Simulation summary

1. TaN(100) (cubic, clean, distorted), surface Ta atom (bonded to 5 N, and to N of the adsorbate; 0.5 Å below the adsorbate-free surface's top heavy atom) beside intact adsorbed N2, adsorbate coverage of 0.65 per nm²: r2SCAN on r2SCAN+rVV10 geometries (remark: the thin slab distorts; the surface is metastable, as it has a lower form) Ta Bader charge (ground state) 1.88 e, QTAIM charge of Ta in the presence of the core hole, including the hole's charge 1.44 e
2. m-zirconium dioxide, Ta-Hf pair (Ta_Zr–Hf_Zr), charge +1, atom: Ta with 7 O at 1.94 to 2.22 Å, part of the defect: DFT-r2SCAN net Bader charge on Ta in the ground state 2.94 e
3. HZO (Pc), Ta-Ga pair (Ta_Hf–Ga_Hf), polar orthorhombic phase, Hf and Zr in alternate (001) planes, charge 0, atom: Ta with 7 O at 1.93 to 2.24 Å, part of the defect: DFT-r2SCAN net Bader charge on Ta in the ground state 2.95 e